{"formula": "ZnO", "sg": "P63mc", "case": "wurtzite structure, in biaxial tension in (11-20), equal strains in the plane, free along its normal", "xc": "r2SCAN meta-GGA", "distance between the Zn-O neighbours that the load stretches most (at 0% biaxial strain) [Å]": 1.982, "distance between the Zn-O neighbours that the load stretches most (at 0.8% biaxial strain) [Å]": 1.986, "distance between the Zn-O neighbours that the load stretches most (at 2% biaxial strain) [Å]": 1.994, "distance between the Zn-O neighbours that the load stretches most (at 4% biaxial strain) [Å]": 2.015, "distance between the Zn-O neighbours that the load stretches most (at 6% biaxial strain) [Å]": 2.041, "distance between the Zn-O neighbours that the load stretches most (at 8% biaxial strain) [Å]": 2.072}